DFT results

compound	symmetry	system	theory	remark	result
BiFe2O6Ti	R3	(0001)-plane biaxial strain: +3%, cell clamped out of plane	DFT-PBEsol	-	largest spin moment on one atom 3.610 μB; mean in-plane stress, positive in tension 10.58 GPa
HfO4V	P-4m2	-	DFT-PBEsol	-	largest spin moment on one atom 0.858 μB
zincochromite (zinc chromite)	-	-1.2% (001) biaxial strain	DFT-r2SCAN	not the ground state	largest spin moment on one atom 2.442 μB; energy relative to the unstrained cell 2.552 meV/atom; mean in-plane stress, positive in tension -3.312 GPa
Ag2Co2O3	P21/c	-	PBE+U	-	largest spin moment on one atom 2.620 μB